Computed values

Formula & Space group & System & Functional & Remark & Surface energy [J/m²] & experimental value \\
\hline
CoAsTe(001) surface & P2$_{1}$3, No. 198 & t$_{film}$ = 11.8 Å & MACE-MPA-0 (machine-learned potential) & - & 0.67 & - \\
SnGa$_{2}$AuSr(100) surface & Imm2, No. 44 & t$_{film}$ = 8.7 Å & PBEsol & - & 0.80 & - \\
GaIn$_{2}$P$_{2}$Sb(010) surface & Cm, No. 8 & t$_{film}$ = 8.4 Å & r2SCAN & - & 0.55 & - \\
MoW$_{2}$Nb$_{2}$(010) surface & Fmm2, No. 42 & t$_{film}$ = 9.0 Å & HSE06 & doubtful: it includes the strain energy of another functional's geometry & 3.06 & - \\
IrPTe(010) surface & Pmn2$_{1}$, No. 31 & t$_{film}$ = 9.8 Å & LDA & doubtful: it includes the strain energy of another functional's geometry & 1.65 & - \\
Ni$_{2}$ZrCaSb$_{2}$(11$\bar{2}$0) surface & R3m, No. 160 & t$_{film}$ = 8.7 Å & SevenNet-l3i5 (machine-learned potential) & - & 1.00 & - \\
Sr2NiH5 & I4mm & (100) surface, 5.2 Å film & MACE-MPA-0 (machine-learned potential) & - & 0.65 & - \\
GaAs & P42/mnm & (100) surface, 17.3 Å film & SCAN+rVV10 & doubtful: it includes the strain energy of another functional's geometry & 0.54 & GaAs (F-43m): surface energy = 0.76 J/m² ((110) face, fracture surface energy) \\
NiCuSbS$_{3}$(010) surface & P2$_{1}$2$_{1}$2$_{1}$, No. 19 & t$_{film}$ = 3.7 Å & r2SCAN+SOC & doubtful: it includes the strain energy of another functional's geometry & 0.55 & - \\
InZn$_{2}$La(001) surface & Pmma, No. 51 & t$_{film}$ = 15.3 Å & r2SCAN+SOC & - & 0.63 & - \\
Al$_{6}$CoGe$_{2}$(10$\bar{1}$0) surface & P$\bar{6}$2m, No. 189 & t$_{film}$ = 5.7 Å & HSE06 & doubtful: it includes the strain energy of another functional's geometry & 0.85 & - \\
ZnCd$_{5}$Te$_{6}$(10$\bar{1}$0) surface & P31m, No. 157 & t$_{film}$ = 20.4 Å & PBEsol & - & 0.24 & - \\
Pt$_{3}$Mn(0001) surface & P6$_{3}$/mmc, No. 194 & t$_{film}$ = 6.7 Å & GAM & doubtful: it includes the strain energy of another functional's geometry & 1.28 & - \\
Al$_{2}$La$_{2}$Se(11$\bar{2}$0) surface & R$\bar{3}$m, No. 166 & t$_{film}$ = 8.7 Å & SevenNet-0 (machine-learned potential) & - & 0.87 & - \\
RhNbO4 & P2/c & (001) surface, 7.7 Å film & HSE06 & - & 1.55 & - \\
B8 AlP(10$\bar{1}$0) surface & - & t$_{film}$ = 15.5 Å & PBEsol & - & 1.21 & - \\
AlW(001) surface & P4/nmm, No. 129 & t$_{film}$ = 11.6 Å & SOGGA & - & 1.55 & - \\
Zn$_{4}$AgSr$_{5}$(110) surface & P4/mmm, No. 123 & t$_{film}$ = 5.4 Å & HSE06 & doubtful: it includes the strain energy of another functional's geometry & 0.46 & - \\
GaCuPt$_{4}$(100) surface & C2/m, No. 12 & t$_{film}$ = 22.0 Å & vdW-DF2 & doubtful: it includes the strain energy of another functional's geometry & 1.17 & - \\
AgAuZrHf(110) surface & P4mm, No. 99 & t$_{film}$ = 9.8 Å & HSE06 & doubtful: it includes the strain energy of another functional's geometry & 1.64 & - \\
Al$_{3}$Co$_{4}$Fe(110) surface & P4/mmm, No. 123 & t$_{film}$ = 6.0 Å & PBEsol & - & 2.47 & - \\
ZnBa$_{2}$(110) surface & I4/mmm, No. 139 & t$_{film}$ = 14.3 Å & HSE06 & doubtful: it includes the strain energy of another functional's geometry & 0.38 & - \\
NiRu$_{4}$(001) surface & Immm, No. 71 & t$_{film}$ = 13.1 Å & r2SCAN & - & 2.81 & - \\
VRb$_{2}$F$_{2}$Cl$_{4}$(110) surface & C2/m, No. 12 & t$_{film}$ = 11.2 Å & LDA+U & doubtful: it includes the strain energy of another functional's geometry & 0.13 & - \\